Pt4NiCu4(001) surface (I4/mmm, tetragonal), 3.7 Å thick film; PBEsol; mean distance to the nearest neighbour 2.499 Å; distance between the film's outermost nuclei 1.756 Å; shortest distance between two atoms 2.493 Å
MgPtIn4 (I4/mcm), (100) surface, 3.4 Å film; PBEsol; mean distance to the nearest neighbour 2.729 Å; distance between the film's outermost nuclei 1.954 Å; shortest distance between two atoms 2.725 Å
SrTiN2(100) surface (P4/nmm, tetragonal), 9.6 Å thick film; HSE06; mean distance to the nearest neighbour 2.041 Å; distance between the film's outermost nuclei 7.816 Å; shortest distance between two atoms 1.763 Å
Sc5SbSe5(100) surface (C2/m, monoclinic), 5.8 Å thick film; r²SCAN; mean distance to the nearest neighbour 2.672 Å; distance between the film's outermost nuclei 4.140 Å; shortest distance between two atoms 2.536 Å
Ti3Co2Cu (P-3m1), (10-10) surface, 7.2 Å film; PBEsol; mean distance to the nearest neighbour 2.347 Å; distance between the film's outermost nuclei 5.799 Å; shortest distance between two atoms 2.207 Å
BaSi2(001) surface (P4_332, cubic), 15.0 Å thick film; r²SCAN; mean distance to the nearest neighbour 2.698 Å; distance between the film's outermost nuclei 13.76 Å; shortest distance between two atoms 2.311 Å
zircon-type GdVO4(100) surface, 7.2 Å thick film; PBEsol; mean distance to the nearest neighbour 1.796 Å; distance between the film's outermost nuclei 6.105 Å; shortest distance between two atoms 1.657 Å
In6HgTe4 (P-1), (110) surface, 4.0 Å film; r²SCAN; mean distance to the nearest neighbour 2.916 Å; distance between the film's outermost nuclei 3.457 Å; shortest distance between two atoms 2.776 Å
Bi2Te3-type In2Te3 (R-3m), sheet, 3 layers; r²SCAN+D3(BJ); mean distance to the nearest neighbour 2.928 Å; height between the outermost atoms 26.41 Å; mean spacing of the layers 9.754 Å
Ta3W4Cr (P4/mmm), (110) surface, 6.7 Å film; r²SCAN; mean distance to the nearest neighbour 2.667 Å; distance between the film's outermost nuclei 4.520 Å; shortest distance between two atoms 2.480 Å
Pt2Cu(100) surface (Cmcm, orthorhombic), 3.8 Å thick film; r²SCAN; mean distance to the nearest neighbour 2.557 Å; distance between the film's outermost nuclei 2.494 Å; shortest distance between two atoms 2.557 Å
USb (Fm-3m), (001) surface, 9.1 Å film; PBEsol; mean distance to the nearest neighbour 2.983 Å; distance between the film's outermost nuclei 6.418 Å; shortest distance between two atoms 2.910 Å